DFT results

At the r²SCAN level, CdZn$_3$O$_4$ in Pmn2$_1$ shows a C$_{44}$ of 31.0 GPa, a C$_{55}$ of 31.6 GPa and a C$_{66}$ of 31.1 GPa.

According to r²SCAN, Rh$_6$Pt in C2/m has a C$_{44}$ of 184 GPa, a C$_{55}$ of 140 GPa, a C$_{66}$ of 184 GPa, a C$_{15}$ of -31.3 GPa, a C$_{25}$ of -0.4 GPa and a C$_{35}$ of 31.7 GPa.